compound  symmetry  case  functional  remark  result
gas-phase reaction SiH3(NiPr2) + HF → SiH2F(NiPr2) + H2  -  -  PBE0-D3(BJ)  not checked against measurements; the barrier from the reactants' complex may be much higher  one-step barrier height in enthalpy at 298 K with respect to the free reactants 94.3 kJ mol⁻¹; Eyring activation entropy of one step at 298 K and 1 bar, with separated reactants as reference -153 J/(mol K)
SiCl2 adsorbed on Si(100)-(2×1), with one Cl on each dimer atom  -  coverage 0.85 per nm², intact  ωB97M-V//r2SCAN+rVV10  not checked against measurements; at best metastable, as a reacted form is lower in r2SCAN+rVV10  adsorption energy (negative if bound) -0.31 eV
t-phase ZrO2 (space group P42/nmc) with 6.25 cation% Ti  -  εxx = εyy = -3% referred to the polar phase's (001) plane, this phase's own lowest-energy orientation, one SQS realization, Zr30Ti2O64  r2SCAN+rVV10  -  average volume per cation 32.87 Å^3; average in-plane normal stress, (σ1 + σ2)/2, tension positive -8.6 GPa
rutile SnO2  P42/mnm  Fe on Sn's site, charge -1, spin 5/2, about D2h symmetry, nucleus: O with 3 Sn at 2.05 to 2.07 Å, 4.67 Å from the atom with the most spin, mean of 2 alike  DFT-HSE06  -  Np↑ − Np↓ in the atom's PAW sphere 0.004 electrons
GaAl7N8  Cm  interstitial W, an ordered alloy  DD-RSH-CAM  -  r_min(W–N), charge state q = 0 2.20 Å; r_min(W–N), charge state q = -2 2.26 Å
gaseous Ir(allyl)(CO)  -  name: (allyl)(carbonyl)iridium  binary-encounter-Bethe (BEB) theory on Hartree-Fock orbitals with an ωB97M-V threshold  not checked against measurements; Hartree-Fock's electronic state may differ from DFT's  electron collisional ionisation rate coefficient in a Maxwellian plasma with kT_e = 2 eV 9.1e-16 m³/s; electron collisional ionisation rate coefficient in a Maxwellian plasma with kT_e = 3 eV 5.4e-15 m³/s; electron collisional ionisation rate coefficient in a Maxwellian plasma with kT_e = 5 eV 2.8e-14 m³/s; electron collisional ionisation rate coefficient in a Maxwellian plasma with kT_e = 10 eV 1.3e-13 m³/s
Pt(MeCp)Me3 adsorbed on hydroxylated wurtzite ZnO(10-10), with 3.0 terminal OH, 3.0 bridging OH and 3.0 H2O per nm²  -  intact molecule, surface coverage 0.75 nm^-2  ωB97M-V//r2SCAN+rVV10  not checked against measurements  adsorption energy (negative if bound) -0.73 eV
amorphous InGaZnO4 generated with a cooling rate of 270 K/ps  -  O atom (bonded to 2 In and 2 Zn at 1.97 to 2.20 Å), sample 5, generated by quenching, no defect introduced  r2SCAN with semicore states  such values missed their lab check; a learned potential made the glass  electric quadrupole coupling constant C_Q of the O-17 nucleus -2.53 MHz
alpha-quartz silicon(IV) oxide  -  copper incorporated on the silicon sublattice (Cu_Si), charge -2, spin 1/2, about C2 symmetry, nucleus: Cu with 4 O at 1.87 to 1.93 Å, part of the defect and with the most spin  DFT-HSE06  transition-metal guests' couplings missed their lab check; the orbital term is left out, and may be large  ⁶³Cu anisotropic HFCC T with A∥ = A_iso + 2T -286 MHz
Ti-doped wurtzite Al0.67Sc0.33N with Ti on 6.25% of cation sites and charge-compensating vacancies on 2.08% of cation sites  -  stress-free, single Al28Sc16Ti3N48 special quasirandom structure, collective polarization reversal through the hexagonal-BN-like intermediate  r2SCAN+rVV10  -  V‡ per cation site 22.27 Å^3; ratio of lattice constants c/a at the transition state 1.294; calculated band gap (at the transition state) 1.77 eV
amorphous oxide with a metal composition of In:Ga:Zn = 4:1:1  -  O atom (bonded to 3 In and 1 Zn; 3.71 Å from the defect) at an O vacancy (charge +2; the missing O was bonded to 1 In, 1 Ga and 2 Zn; nearest metals In at 2.3 Å, Zn at 2.4 Å, Zn at 2.5 Å, Ga at 3.1 Å and Zn at 3.2 Å)  LAK on r2SCAN geometries  such values missed their lab check; a learned potential made the glass; includes a lasting rearrangement of the glass; the sign means little, as η is near 1  electric quadrupole coupling constant C_Q of the O-17 nucleus -2.42 MHz
oxygen vacancy near the a-Al2O3/a-InGa3Zn2O8 interface  -  0.3 Å into the amorphous InGa3Zn2O8 from interface 1, total charge 0, reaction: the O vacancy + H2 → 2 H on its cations  DFT-HSE06  one path at one site in one model; not checked against measurements  Ea,fwd 1.40 eV
Si2N2O  Cmc21  vacancy of O, net spin 0 μB at charge +2 and 1 μB at charge +1  DFT-r2SCAN  one charge is never the lowest (negative U); this method missed its lab check  (+2/+1) level relative to the valence band maximum 0.89 eV; (+2/+1) level's depth below the conduction band minimum 4.74 eV
*CH3C(C)C(C)CH2 + *O → *CH2C(C)C(C)CH2 + *OH on Ru(10-15)  -  -  optB88-vdW//rev-vdW-DF2  not checked against measurements  energy of reaction with all species adsorbed separately 0.28 eV
dissociative electron attachment to gas-phase Sn(SH)2 forming SH⁻ and Sn(SH)  -  -  ωB97M-V//ωB97X-D3(BJ)  not checked against measurements  0 K thermochemical threshold energy 0.81 eV
near-interface trivalent silicon (two N back bonds, one O back bond), Si4O5N2 on Si(001)  -  1.9 Å into the amorphous Si4O5N2 from interface 1, total charge +1, reaction: Si-H + H on an anion → bare Si + H2  HISS  one path at one site in one model; the bonds that change differ from those named; the reactants have a lower arrangement; not checked against measurements  Ea,fwd 1.16 eV; EFS − EIS -0.04 eV
e + Si2H5Cl → Cl + Si2H5+ + 2e (dissociative ionization, gas phase)  -  parent molecule: chlorodisilane  r2SCAN-D4//ωB97X-D3(BJ)  not checked against measurements  0 K thermochemical threshold energy 12.25 eV
[Ru(C2H7NO)2(H2O)2]³⁺ in aqueous solution  -  octahedral, doublet, ligand bound by 2 alcohol OH and 2 amine N, protonated at coordinated alcohol O ×2; ligand, in any protonation state: ethanolamine  B3LYP-D4/C-PCM with 12 explicit outer waters  a structure keeps a stray imaginary mode  mean bond length from Ru to the ligand's alcohol OH 2.096 Å; avg. d(Ru–N_amine) 2.079 Å; average Ru–Ow bond distance 2.043 Å; no. of H-bonds donated to outer H₂O 8; nHB accepted from outer-shell waters 2
near-interface Si dangling bond with three O neighbours in SiO2/Si(001) (model 3)  -  3.6 Å into the amorphous SiO2 from interface 2, EF at the VBM of Si, vs. H2 molecules  DFT-HSE06  one site in one model; not checked against measurements  E^f (q = +1), H-passivated site as reference 1.89 eV; E^f (q = 0), H-passivated site as reference 1.97 eV; E^f (q = -1), H-passivated site as reference 3.82 eV
the reaction Al(C2H5)3Cl* + TiCpCl2* → Ti(C2H5)CpCl2* + Al(C2H5)2Cl* on Al-terminated γ-TiAl(110)  -  -  optB88-vdW//rev-vdW-DF2  this method puts whole depositions too far uphill  energy of reaction with all species adsorbed separately 0.28 eV
O at the coincidence-site interface joining Ru(0001) to TiN(001)  -  areal solute density 1/1.01 nm⁻², commensurate 16:11 surface cells, θ = 4.3°, ε(TiN) = 3.1%, -0.2%  RPBE  the same calculation in r2SCAN missed its lab check; an idealized interface, with no sites tried inside the TiN  ΔW_sep per solute atom (Rice-Wang), solute on the Ru fracture surface, negative for embrittlement -2.06 eV
gas-phase dissociative ionization e⁻ + Zr(OtBu) → Zr⁺ + OtBu + 2 e⁻  -  -  CCSD(T)//ωB97X-D3(BJ)  not checked against measurements; an atom's spin-orbit lowering may be too small  0 K thermochemical threshold energy 11.74 eV
amorphous silicon oxycarbide with 9% C and no H (modelled as Si42C10O64)  -  one Ar atom, at one cell's lowest site, centred 3.45 Å from the nearest atom of the undisturbed glass, closest contact Ar to O 3.45 Å  PBE0-D3(BJ) on r2SCAN+rVV10 geometries  not checked against measurements; the glass is a bond-switching model  solution energy (relative to the free gas, negative if bound) -0.27 eV
C15 Al2Lu  -  -  LAK  not checked against measurements  Fermi surface area (both spin channels included) 21.8 Å⁻²; Fermi velocity averaged over the Fermi surface 5.70 ×10⁵ m/s; N(EF) 0.532 states/(eV atom)